First-principles data

formula; case; theory; remark; log10 of the site-normalized net reaction rate in s⁻¹ at 150 °C, with competing channels neglected; log10 of the site-normalized net reaction rate in s⁻¹ at 250 °C, with competing channels neglected; log10 of the site-normalized net reaction rate in s⁻¹ at 350 °C, with competing channels neglected; log10 of the site-normalized net reaction rate in s⁻¹ at 450 °C, with competing channels neglected
amorphous HfO2 with 6.7 OH per nm²; "reaction imidazole* → imidazole at a full inhibitor layer of imidazole (bound by imidazole + OH* → C3H3N2* + H2O; 3.3 per nm²), 1.19 nm² cell"; transition-state theory on ωB97M-V//r2SCAN+rVV10; "r2SCAN+rVV10 missed its lab check on layers' densities and losses; no saddle was found; one patch of a glass that a learned potential made; the loss may only thin the layer; with estimated vibrations"; -5.7; -1.2; 1.9; 4.0